Simulation summary

compound  symmetry  case  theory  remark  result
hafnium incorporated at one Si lattice site 6.1 Å beneath the CoSi2(111) surface (Si-terminated)  -  -  BEEF-vdW on rescaled rev-vdW-DF2 geometries  the same calculation in rev-vdW-DF2 missed its lab check on pure metals; the thin clean slab is slightly more stable with its upper planes slid  E_sub (Hf replacing Si, solid Hf and Si as references) 0.45 eV
gaseous CH3C(CH3)NC(CH3)O  -  10 Pa in 100 Pa of N2  unimolecular rate theory on PBE0-D3(BJ)  the same calculation in ωB97M-V missed its lab check on main-group rates; faster routes may be missing  log10 of the upper limit to the total single-step unimolecular decomposition rate in s⁻¹ at 100 °C -21.4; log10 of the upper limit to the total single-step unimolecular decomposition rate in s⁻¹ at 200 °C -12.8; log10 of the upper limit to the total single-step unimolecular decomposition rate in s⁻¹ at 300 °C -7.2; log10 of the upper limit to the total single-step unimolecular decomposition rate in s⁻¹ at 400 °C -3.2; temperature where the upper bound to the summed rate of one-step unimolecular decomposition pathways equals 0.01 s⁻¹ 440 °C
bixbyite indium oxide  -  V_In–Ga_In center, -3 charge state, at the In site coordinated by 6 O (2.18 Å) and the one coordinated by 6 O (2.13–2.23 Å)  r²SCAN  -  q_Bader(O) for one atom 3.2 Å from the defect center -1.26 e; q_Bader(O) for one atom 3.3 Å from the defect center -1.26 e; q_Bader(O) for one atom 3.7 Å from the defect center -1.30 e; mean Bader charge on 2 In atoms at 3.8 Å from the defect centre 1.93 e; q_Bader(O) for one atom 3.8 Å from the defect center -1.29 e; q_Bader(O) for one atom 4.3 Å from the defect center -1.26 e
cleavage of the SnH–NH2 bond in gas-phase SnH(NH2)  -  -  PBE0-D3(BJ)//ωB97X-D3(BJ)  not checked against measurements  bond dissociation energy at 0 K 3.11 eV
amorphous In-Ga-Zn oxide (In:Ga:Zn = 2:1:1)  -  Zn atom (bonded to 4 O; 3.88 Å from the defect) at an O vacancy holding one H (charge -1; as H on metal; the missing O was bonded to 2 In and 1 Ga; nearest metals Ga at 1.5 Å, In at 1.7 Å, In at 2.3 Å, Ga at 3.8 Å and In at 3.9 Å)  r²SCAN  not checked against measurements; a learned potential made the glass; metals trap two of the electrons, and in HSE06 such forms are almost never as stable as charge +1; without the cell's charged background, about 0.2 eV higher per unit of positive charge; with the core hole its sign may differ  initial-state contribution to the Zn 1s binding energy shift from the average over Zn atoms in the defect-free film 0.01 eV; Zn 1s binding energy shift without final-state effects, relative to the same atom in the absence of the defect -0.12 eV
amorphous InGaZnO4 (cooled at 270 K/ps)  -  interstitial H (charge 0; with a neutral H atom or a hole on O)  HSE06 on r²SCAN geometries  not checked against measurements; a learned potential made the glass; such forms are almost never the stable ones; some sites aren't minima in HSE06; most sites ionize in HSE06  mean overall electron spin resonance rms line width due to In, Ga and H hyperfine structure across 8 sites 23.1 mT; minimum standard deviation of the full EPR spectrum due to In, Ga and H hyperfine coupling among 8 sites 11.8 mT; σ of the entire EPR pattern (In, Ga and H hfs), max of 8 sites 42.8 mT; 1σ scatter over 8 sites in the square root of the second central moment of the full ESR spectrum from In, Ga and H hyperfine splittings 10.3 mT
monoclinic zirconia  -  Nb_Zr–C_O center, defect charge -1, O site with CN = 4, C1 point symmetry  PBEsol at r²SCAN's lattice  -  C–Nb bond length at the defect 1.948 Å
gas-phase reaction Co(EtCp)2 + H2 → Co(EtCp)H + EtCpH  -  -  PBE0-D3(BJ)  not checked against measurements; the functionals disagree widely; a ground state's spin is unsure  reaction enthalpy at 298 K 146.8 kJ/mol; ΔrS(298 K, 1 bar) 100 J/(mol K)
elementary step SiH2Br* + * → SiH2* + Br* on TaSi2(10-12) with Si termination  -  -  rev-vdW-DF2  not checked against measurements  reaction energy for separately adsorbed reactants and products -0.51 eV
gaseous BHEt  -  name: ethylhydridoboron  ωB97M-V//ωB97X-D3(BJ)  -  cation relaxation energy (E_relaxed − E_neutral geometry) -1.06 eV
amorphous In-Ga-Zn oxide (In:Ga:Zn = 1:1:2)  -  H atom (neighbours In at 1.78 Å (which has 5 O), In at 1.94 Å (5 O); nearest O at 2.41 and 2.43 Å) at interstitial H (charge -1; as H on metal; nearest metals In at 1.8 Å, In at 2.0 Å, In at 2.9 Å, Zn at 3.0 Å and Zn at 3.0 Å)  r²SCAN  such values missed their lab check, which had only other elements; a learned potential made the glass; usually not the lowest form at this charge; includes a lasting rearrangement of the glass  quadrupolar coupling C_Q(²H) 0.082 MHz; asymmetry ηQ of the quadrupole coupling tensor 0.01
reaction of RuOF4 with HCl to form RuOClF3 and HF in the gas phase  -  -  CCSD(T)//ωB97X-D3(BJ)  the same calculation in ωB97M-V missed its lab check on transition metals' reaction enthalpies  enthalpy of reaction at 298 K -46.0 kJ/mol
NbN  Fm-3m  in tension along [111], other stresses relaxed  r²SCAN  in r2SCAN the structure is unstable, or nearly so, even before it's strained  volume change at 1% tensile strain 0.2 %; volume change at 2.5% tensile strain 0.5 %; volume change at 5% tensile strain 1.1 %; volume change at 7.5% tensile strain 1.6 %; volume change at 10% tensile strain 2.1 %; volume change at 12.5% tensile strain 2.4 %
I⁻ + NbI3⁺ ion-pair channel of gas-phase NbI4 under electron impact  -  -  r²SCAN-D4//ωB97X-D3(BJ)  not checked against measurements  thermodynamic threshold energy at 0 K 7.20 eV
the gas-phase reaction ZnCl2 + H2O → ZnCl(OH) + HCl  -  -  PBE0-D3(BJ)//ωB97M-V  not checked against measurements; the saddle lies below the separated products; the barrier from the reactants' complex may be much higher  apparent enthalpy barrier of the single step at 298 K, relative to infinitely separated reactants 51.8 kJ/mol
a free-standing (001) film of 6 cation layers cut from monoclinic (P21/c) HfO2  -  with 1 H2O taken up on each face per 26 Å² cell  r²SCAN+rVV10  not checked against measurements; sensitive to the arrangement of H  magnitude of the vacuum-level offset between the two faces 0.00 eV; change in ionization potential relative to the bare film (from the bulk VBM, averaged over both surfaces) -0.67 eV
an extra Al atom in amorphous Si4O5N2  -  Fermi level at mid-gap  DD-PBE0 on r²SCAN geometries  not checked against measurements; a learned potential made the glass  preferred charge state 1 e
amorphous InZnO_x (In/Zn = 1/3)  -  Zn atom (bonded to 4 O; 3.18 Å from the defect) at an O vacancy holding two H (charge +2; as one H on metal and a hydroxyl; the missing O was bonded to 1 In and 3 Zn; nearest metals Zn at 2.0 Å, Zn at 2.3 Å, Zn at 2.4 Å, In at 2.4 Å and Zn at 3.2 Å)  r²SCAN  such values missed their lab check; a learned potential made the glass  ⁶⁷Zn NQCC (C_Q) 21.8 MHz; asymmetry ηQ of the quadrupole coupling tensor 0.79
ZrO2:Si (Pca2₁, Si on 3.12% of cation sites)  -  all stresses relaxed to zero, one SQS model Zr31SiO64, homogeneous (not domain-wall) switching with polar and spacer layers swapped  r²SCAN  the same calculation in r2SCAN+rVV10 missed its lab check; real films switch at far lower fields  forward intrinsic coercive field (maximum-slope estimate from the switching path) 5.9 MV/cm; intrinsic coercive field for backward switching, from the steepest slope of the energy path 5.8 MV/cm
amorphous Ga2O3 network  -  one H2O molecule, in the limiting constriction of one cell, whose centre lies 1.86 Å from the nearest atom of the undistorted network, shortest contact 1.37 Å for H···O  rev-vdW-DF2 on r²SCAN+rVV10 geometries  not checked against measurements; a learned potential made the glass; for the intact gas, which may also react with the glass; the gas reacts beyond the saddle; one of the path's saddles is unconfirmed, so the barrier may be too low; a lower site may be missing  energy barrier for diffusion along the easiest path through the glass (highest point minus lowest-energy site) 2.50 eV
the reaction CCHCCCH(C)O* → CCHCC* + CCHO* on Ru(10-15)  -  -  harmonic transition-state theory on rev-vdW-DF2  this method missed its lab check on barriers  log10 k_fwd (s⁻¹) at 200 °C 8.6; log10 k_fwd (s⁻¹) at 300 °C 9.5; log10 k_fwd (s⁻¹) at 400 °C 10.1; base-10 logarithm of the per-site reverse rate constant in s⁻¹ at 300 °C and unit coverages -1.1
cubic Ta (tantalum)  Im-3m  F_i diffusion  r²SCAN  not checked against measurements  Em (3D diffusion, without ZPE) 0.50 eV; migration energy for three-dimensional diffusion including zero-point energy 0.49 eV
gaseous ZrCl3(OSiMe3)  -  -  PBE0-D3(BJ)  -  Zr-Cl bond length (central atom to ligand) 2.342 Å; Zr-O bond length (central atom to ligand) 1.872 Å; intrinsic atomic orbital (IAO) charge of the central Zr atom 1.38 e; q_Bader(Zr), central atom 2.46 e
Ta(C2H5)(CH3)3Cl* + H* → Ta(CH3)3Cl* + C2H6* on Al-terminated Al3Ta(110)  -  -  harmonic transition-state theory on r²SCAN+rVV10//rev-vdW-DF2  the same calculation in rev-vdW-DF2 missed its lab check on barriers; only an estimate, as no saddle converged  base-10 logarithm of the per-site reverse rate constant in s⁻¹ at 300 °C and unit coverages -7.1
Al(CH3CH(CH2)CH3)(Me-amd) adsorbed on Al/Rh-terminated RhAl(110)  -  Me-amd: N,N'-dimethylacetamidinate  RPBE//rev-vdW-DF2  the same calculation in rev-vdW-DF2 missed its lab check  ΔE_form (ref. Al(s), CH4(g), NH3(g), H2(g)) 7.00 eV
amorphous SiO2 network  -  reaction Si-O + HBr → Si-Br + H-O of one molecule with one Si-O bond, for cleavage of one 1.64 Å bond selected for a low transition-state energy, where the attacked Si has 4 O neighbors and the departing O has 2 Si neighbors, with an Si–O–Si angle of 128°  PBE0-D3(BJ) on r²SCAN+rVV10 geometries  not checked against measurements; a learned potential made the glass  encounter complex energy relative to the infinitely separated molecule and glass -0.34 eV
bare Pt(111)  -  tricarbonyl(2,3-dimethylbutadiene)ruthenium adsorbed, 1.07 nm² cell, gas at 10 Pa  transition-state theory on optB88-vdW//r²SCAN+rVV10  not checked against measurements; its electronic state is in doubt; the adsorbed molecule has a nearly broken bond  log10(θ) at adsorption-desorption equilibrium for the intact molecule, 250 °C, reactions ignored 0.0
electron-attachment-induced cleavage of vapor-phase RhI3 into neutral RhI2 and the atomic iodine anion  -  -  CCSD(T)//ωB97X-D3(BJ)  not checked against measurements; some of this molecule's thresholds have a large triples correction; a ground state's spin is unsure  thermodynamic threshold energy at 0 K -1.19 eV
O interstitial in 4:1:1 (In:Ga:Zn) amorphous In-Ga-Zn oxide  -  site with a peroxide configuration at q = 0, O–Zn = 2.01 Å and O–In = 2.21, 2.65 Å on one O, O–In = 2.20, 2.26 Å on the other  HISS  a learned potential made the glass; not checked against measurements, and a related check on crystals missed; a single hole may be bound too weakly; one site in one model; includes a lasting rearrangement of the glass  (-/0) charge transition level below the CBM 0.19 eV; (2-/-) charge transition level below the CBM 1.21 eV; acceptor ionization energy (-/0) 3.02 eV; (2-/-) charge transition level above the VBM 2.00 eV
gaseous bis(1-dimethylamino-2-methyl-2-propoxo)nickel (Ni(dmamp)2)  -  Ni atom (bonded to 2 O and 2 N), isolated molecule  r²SCAN on r²SCAN+rVV10 geometries  -  net Bader charge of the nickel atom in the ground state 0.88 e; Bader charge of Ni with the core hole (hole charge included) 1.00 e
gas-phase abstraction Ir(MeCp)(chd) + O → Ir(cyclo[C(CH2)CHCHCHCH])(chd) + OH  -  chd: 1,3-cyclohexadiene  ωB97X-D3(BJ)  -  ΔS‡(298 K, 1 bar) from separated reactants on the triplet surface -118.9 J/(mol K); ΔZPE‡ relative to separated reactants (triplet path) -13.7 kJ/mol
dissociation step MoO(NH3)Cl(ad) → MoOCl(ad) + NH3(ad) on β-Mo2N(001) with mixed Mo/N termination  -  -  harmonic transition-state theory on r²SCAN+rVV10//rev-vdW-DF2  the same calculation in rev-vdW-DF2 missed its lab check on barriers  log10 k_fwd (s⁻¹) at 200 °C 6.9; log10 k_fwd (s⁻¹) at 300 °C 8.0; log10 k_fwd (s⁻¹) at 400 °C 8.8